scandium molybdenum boride (ScMoB2) in Amm2 by HSE06 (remark: doubtful: it includes the strain energy of another functional's geometry) => ΔEf -0.65 eV per atom
intermetallic BaPt3Ni2 in P6/mmm by r²SCAN => ΔEf -0.45 eV per atom
barium zirconium lead oxide (Ba3Zr2PbO9) in P-3m1, -0.75% biaxial strain in the (0001) plane by r²SCAN => static εr 39.2
intermetallic AgTaWMo in Pm by PET-OMat-S (machine-learned potential) (remark: without LO-TO splitting) => top zone-centre optical mode 197 cm⁻¹
Mg4Hg3S6Se in R3m, at 1 GPa by HSE06 => calculated Eg (direct) 1.095 eV
lutetium chromium oxide (Lu2CrO6) in I-42m by r2SCAN+rVV10 => conduction-band effective mass 1.50 mₑ
In3Al2P4Sb in R3m by EV93 (remark: doubtful) => one-third of the trace of the high-frequency dielectric tensor 9.288, n∞ (orientational average) 3.048
beryllium telluride in F-43m, +2.4% biaxial strain in the (110) plane by PBEsol on HSE06 bands + spin-orbit coupling => μn (directional avg., T = 300 K) 289.5 cm² V⁻¹ s⁻¹, average electron mobility μe parallel to the strain plane at 300 K 313.1 cm² V⁻¹ s⁻¹, out-of-plane component of the electron mobility μn under in-plane strain (300 K) 242.2 cm² V⁻¹ s⁻¹, hole mobility at 300 K averaged over x, y and z 570.7 cm² V⁻¹ s⁻¹, mean in-plane hole mobility at 300 K (plane of strain) 378.5 cm² V⁻¹ s⁻¹, p-type carrier mobility at 300 K, perpendicular to the plane of applied strain 955.1 cm² V⁻¹ s⁻¹ [measured: unstrained BeTe (zincblende, F-43m): hole mobility = 20 cm²/(V s) (298 K)]
ordered Cs0.2K0.8Cl in Immm by PET-OMat-S (machine-learned potential) => G_VRH 8.09 GPa, Hill-averaged Young's modulus 20.58 GPa, Hill-averaged Poisson ratio 0.271, longitudinal sound velocity vl (polycrystalline) 3.417 km s⁻¹, isotropic aggregate VS 1.914 km s⁻¹, Debye temperature from elastic constants 193.8 K
La2SbTe in R-3m by SG4 => wavenumber of the lowest-lying optical phonon at the Brillouin zone centre (negative if imaginary) 100.9 cm⁻¹
ordered Si0.5Sn0.5 in P-6m2, at 1.5 GPa by PBEsol => volume per atom 26.2 Å^3/atom
BaYNO in P4/mmm by BLYP => volume per atom 19.2 Å^3/atom
intermetallic Pt4Pd6LiCu in I4/mmm by AM05 (remark: doubtful: it includes the strain energy of another functional's geometry) => ΔEf -0.08 eV per atom
tungsten hafnium titanium oxide (WHfTiO6) in P1 by BLYP (remark: doubtful: it includes the strain energy of another functional's geometry) => enthalpy of mixing ΔH_mix from the C2 end members WTi2O6 and WHf2O6 12.73 meV/atom
titanium iron cobalt silicide (TiFeCoSi) in F-43m by MACE-MPA-0 (machine-learned potential) (remark: without LO-TO splitting) => top zone-centre optical mode 346 cm⁻¹
alpha-VIr in Cmmm, -1.2% uniaxial strain along [010] by WC => DOS near EF (about ±0.2 eV) 0.638 states/eV per atom, average vF 2.845 10⁵ m/s
indium nickel antimonide (InNiSb) in F-43m by r²SCAN => unit-cell edge length a 6.218 Å, crystallographic density Dx 8.159 g cm⁻³, ⟨dNN⟩ 2.692 Å
In5AlSb6 in Pmm2 by HSE06 => calculated Eg (direct) 0.559 eV
Sr2Cu2MgO2S2 in I4/mmm by PBEsol (remark: doubtful) => direction-averaged hole mass mh (harmonic mean) 0.746 mₑ
LaY4Si2O12 in C2/m by HSE06 => volume per atom 12.5 Å^3/atom
hafnium nickel carbide (HfNiC) in P-62m by LDA (remark: doubtful: it includes the strain energy of another functional's geometry) => ΔEf -0.42 eV per atom
Mo2W2Se3S5 in Cm by rVV10 => volume per atom 19.6 Å^3/atom
Hg2Mg4SeTe5 in P3m1 by SOGGA => wavenumber of the lowest-lying optical phonon at the Brillouin zone centre (negative if imaginary) 14.15 cm⁻¹
InAl4PAs4 in Cm by PET-OMAD-S (machine-learned potential) => volume per atom 23.3 Å^3/atom